Task: estimate the GGA-PBEsol result for Sn substituting for As (site 2 of 2) in Ga6P3As2Sb in Cm (1 in 6) (remark: doubtful).
Answer: substitution energy 1.41 eV

Task: estimate the SevenNet-l3i5+D3(BJ) (machine-learned potential) result for C_N (next to 3 Ga and 3 In) in trigonal Sc3In2GaN6 in P-3m1 (on 1 of 18 sublattice sites).
Answer: substitution energy 2.34 eV